H-decorated Sn_In defect in the near-interface region of a-Al2O3 on bixbyite In2O3(001), at a depth of 0.9 Å from interface 1 in bixbyite In2O3 / r2SCAN (remark: one site in one model; one charge is only metastable; the passivant doesn't stay bonded at the defect; its depth differs with its charge; the same calculation in HSE06 missed its lab check) / E(+2/+1) − E_V in bixbyite In2O3: 4.52 eV